Simulation summary

Crystal  Space group  System  Theory  Remark  Result
ordered Ba$_{0.5}$Ca$_{0.5}$FCl  R3m  -  PBE+D3  without LO-TO splitting  ω$_{max}$(Γ) 298 1/cm
ordered AgLiTa$_{1.5}$Nb$_{0.5}$O$_6$  R3  -0.8% biaxial strain in the (0001) plane  PBEsol  -  average volume per atom 11.3 A^3/atom
villiaumite (NaF)  -  -1% biaxial strain in the (111) plane  PBE  -  E(ε) − E(0) 1.023 meV per atom; avg. in-plane stress (+ = tension) -0.935 GPa
Mn$_6$O$_{11}$F  Amm2  -  r2SCAN  -  net magnetic moment μ 1.05 μB/atom